Simulation summary

r2SCAN meta-GGA run on amorphous InGaZnO4, In atom (with a share of the trapped electrons; neighbours O at 2.15, 2.21, 2.30 and 2.33 Å; nearest metal Zn at 2.58 Å; 1.74 Å from the defect) at an O vacancy (charge 0; the missing O was bonded to 2 In and 2 Zn; nearest metals In at 1.7 Å, Zn at 1.8 Å, In at 2.4 Å, Ga at 3.0 Å and Zn at 3.5 Å) (remark: not checked against measurements; a learned potential made the glass; includes a lasting rearrangement of the glass; with the core hole its sign may differ) finished: initial-state In 1s core-level binding energy shift relative to the In average in the defect-free film = -0.12 eV, initial-state contribution to the In 1s binding energy shift, referenced to the same atom with no defect present = 0.00 eV
r2SCAN meta-GGA run on amorphous form of In₂O₃, In atom (bonded to 6 O; 3.43 Å from the defect) at interstitial H (charge -1; as H on metal; nearest metals In at 2.0 Å, In at 2.0 Å, In at 2.6 Å, In at 2.8 Å and In at 3.4 Å) (remark: not checked against measurements; a learned potential made the glass; usually not the lowest form at this charge; without the cell's charged background, about 0.2 eV higher per unit of positive charge; with the core hole its sign may differ) finished: initial-state In 1s core-level binding energy shift relative to the In average in the defect-free film = 0.14 eV, initial-state contribution to the In 1s binding energy shift, referenced to the same atom with no defect present = -0.02 eV
r2SCAN meta-GGA run on amorphous In-Ga-Zn-O (In:Ga:Zn = 1:2:1), In atom (bonded to 5 O; 2.64 Å from the defect) at interstitial H (charge -1; as a hydroxyl; nearest metals Ga at 2.3 Å, Zn at 2.3 Å, In at 2.6 Å, Ga at 2.8 Å and Ga at 3.0 Å) (remark: not checked against measurements; a learned potential made the glass; it may ionize in a larger cell; metals trap two of the electrons, and in HSE06 such forms are almost never as stable as charge +1; without the cell's charged background, about 0.2 eV higher per unit of positive charge; with the core hole its sign may differ) finished: initial-state In 1s core-level binding energy shift relative to the In average in the defect-free film = 0.36 eV, initial-state contribution to the In 1s binding energy shift, referenced to the same atom with no defect present = 0.25 eV
r2SCAN meta-GGA run on amorphous In-Ga-Zn-O (In:Ga:Zn = 1:1:4), In atom (bonded to 4 O; 3.45 Å from the defect) at an O vacancy (charge +2; the missing O was bonded to 1 In, 1 Ga and 1 Zn; nearest metals In at 2.3 Å, Zn at 2.5 Å, Ga at 2.7 Å, In at 3.4 Å and In at 3.5 Å) (remark: not checked against measurements; a learned potential made the glass; without the cell's charged background, about 0.2 eV higher per unit of positive charge; with the core hole its sign may differ) finished: initial-state In 1s core-level binding energy shift relative to the In average in the defect-free film = 0.27 eV, initial-state contribution to the In 1s binding energy shift, referenced to the same atom with no defect present = -0.06 eV
r2SCAN meta-GGA run on indium gallium oxide (amorphous, 1 In per 1 Ga), In atom (bonded to 6 O; 3.30 Å from the defect) at interstitial H (charge -1; as a hydroxyl; nearest metals Ga at 2.5 Å, In at 2.6 Å, In at 2.8 Å, In at 2.9 Å and In at 3.0 Å) (remark: not checked against measurements; a learned potential made the glass; metals trap two of the electrons, and in HSE06 such forms are almost never as stable as charge +1; includes a lasting rearrangement of the glass; without the cell's charged background, about 0.2 eV higher per unit of positive charge; with the core hole its sign may differ) finished: initial-state In 1s core-level binding energy shift relative to the In average in the defect-free film = -0.18 eV, initial-state contribution to the In 1s binding energy shift, referenced to the same atom with no defect present = -0.07 eV
r2SCAN meta-GGA run on amorphous In-Ga-Zn-O (In:Ga:Zn = 3:1:1), In atom (bonded to 6 O; 3.53 Å from the defect) at an O vacancy holding one H (charge -1; as H on metal; the missing O was bonded to 2 In and 1 Ga; nearest metals Ga at 1.9 Å, In at 2.2 Å, In at 2.5 Å, In at 3.5 Å and In at 3.7 Å) (remark: not checked against measurements; a learned potential made the glass; it may ionize in a larger cell; metals trap two of the electrons, and in HSE06 such forms are almost never as stable as charge +1; without the cell's charged background, about 0.2 eV higher per unit of positive charge; with the core hole its sign may differ) finished: initial-state In 1s core-level binding energy shift relative to the In average in the defect-free film = -0.19 eV, initial-state contribution to the In 1s binding energy shift, referenced to the same atom with no defect present = -0.11 eV
r2SCAN meta-GGA run on amorphous In-Ga-Zn-O (In:Ga:Zn = 4:2:3), In atom (bonded to 6 O; 3.86 Å from the defect) at an O vacancy holding one H (charge +1; as H on metal; the missing O was bonded to 1 In, 1 Ga and 2 Zn; nearest metals Zn at 1.8 Å, Zn at 2.1 Å, In at 2.5 Å, Ga at 2.9 Å and Zn at 3.4 Å) (remark: not checked against measurements; a learned potential made the glass; without the cell's charged background, about 0.2 eV higher per unit of positive charge; with the core hole its sign may differ) finished: initial-state In 1s core-level binding energy shift relative to the In average in the defect-free film = 0.01 eV, initial-state contribution to the In 1s binding energy shift, referenced to the same atom with no defect present = 0.09 eV
r2SCAN meta-GGA run on indium gallium oxide (amorphous, 3 In per 1 Ga), In atom (bonded to 5 O; 2.56 Å from the defect) at an O vacancy holding one H (charge +1; as H on metal; the missing O was bonded to 4 In; nearest metals In at 2.0 Å, In at 2.4 Å, In at 2.5 Å, In at 2.6 Å and In at 3.2 Å) (remark: not checked against measurements; a learned potential made the glass; without the cell's charged background, about 0.2 eV higher per unit of positive charge; with the core hole its sign may differ) finished: initial-state In 1s core-level binding energy shift relative to the In average in the defect-free film = 0.21 eV, initial-state contribution to the In 1s binding energy shift, referenced to the same atom with no defect present = 0.00 eV
r2SCAN meta-GGA run on amorphous In-Ga-Zn-O (In:Ga:Zn = 2:1:1), In atom (bonded to 5 O; to 6 O without the defect; 2.13 Å from the defect) at an O vacancy (charge 0; the missing O was bonded to 3 In and 1 Zn; nearest metals Zn at 1.7 Å, In at 2.1 Å, In at 2.1 Å, In at 2.6 Å and In at 3.5 Å) (remark: not checked against measurements; a learned potential made the glass; with the core hole its sign may differ) finished: initial-state In 1s core-level binding energy shift relative to the In average in the defect-free film = -0.01 eV, initial-state contribution to the In 1s binding energy shift, referenced to the same atom with no defect present = 0.34 eV
r2SCAN meta-GGA run on indium zinc oxide (amorphous, 1 In per 1 Zn), In atom (bonded to 5 O; 3.49 Å from the defect) at an O vacancy holding one H (charge +1; as H on metal; the missing O was bonded to 3 In and 1 Zn; nearest metals In at 2.0 Å, In at 2.3 Å, In at 2.5 Å, Zn at 2.6 Å and Zn at 2.6 Å) (remark: not checked against measurements; a learned potential made the glass; without the cell's charged background, about 0.2 eV higher per unit of positive charge; with the core hole its sign may differ) finished: initial-state In 1s core-level binding energy shift relative to the In average in the defect-free film = 0.13 eV, initial-state contribution to the In 1s binding energy shift, referenced to the same atom with no defect present = -0.19 eV
r2SCAN meta-GGA run on amorphous In-Ga-Zn-O (In:Ga:Zn = 4:1:1), In atom (with a share of the trapped electrons; neighbours O at 2.11, 2.14, 2.26 and 2.35 Å; H at 2.25 Å; nearest metal In at 2.90 Å; 1.99 Å from the defect) at an O vacancy holding one H (charge -1; as H on metal; the missing O was bonded to 4 In; nearest metals In at 1.8 Å, In at 2.0 Å, In at 2.6 Å, In at 2.8 Å and In at 3.4 Å) (remark: not checked against measurements; a learned potential made the glass; it may ionize in a larger cell; metals trap two of the electrons, and in HSE06 such forms are almost never as stable as charge +1; without the cell's charged background, about 0.2 eV higher per unit of positive charge; with the core hole its sign may differ) finished: initial-state In 1s core-level binding energy shift relative to the In average in the defect-free film = 0.21 eV, initial-state contribution to the In 1s binding energy shift, referenced to the same atom with no defect present = 0.15 eV
r2SCAN meta-GGA run on amorphous In-Ga-Zn-O (In:Ga:Zn = 10:1:1), In atom (neighbours O at 2.05, 2.05, 2.11, 2.28 and 2.31 Å; nearest metal Zn at 3.06 Å; 2.58 Å from the defect) at an O vacancy (charge +2; the missing O was bonded to 2 In and 1 Zn; nearest metals In at 2.1 Å, Zn at 2.2 Å, In at 2.6 Å, In at 3.3 Å and In at 3.4 Å) (remark: not checked against measurements; a learned potential made the glass; without the cell's charged background, about 0.2 eV higher per unit of positive charge; with the core hole its sign may differ) finished: initial-state In 1s core-level binding energy shift relative to the In average in the defect-free film = 0.23 eV, initial-state contribution to the In 1s binding energy shift, referenced to the same atom with no defect present = 0.73 eV